Simulation summary

Within PBEsol on HSE06 geometries, the complex formed by Y at the Al position and Mg at the Al position (Y_{Al}–Mg_{Al}) in wurtzite aluminium nitride (P6₃mc, No. 186) (charge 0, spin 1/2, about Cs symmetry) is found to have a total aluminum spin population of 0.02 electrons, a total magnesium spin population of 0.00 electrons, a total nitrogen spin population of 0.94 electrons and a total yttrium spin population of 0.04 electrons.
Within DFT-HSE06, the complex formed by Zn at the Al position and Ga at the Al position (Zn_{Al}–Ga_{Al}) in corundum (aluminum(III) oxide) (charge +1, spin 1, about C1 symmetry) (remark: HSE06, which gave the structure, may spread the hole too far) is found to have a total aluminum spin population of -0.03 electrons, a total gallium spin population of 0.00 electrons, a total oxygen spin population of 1.89 electrons and a total zinc spin population of 0.15 electrons.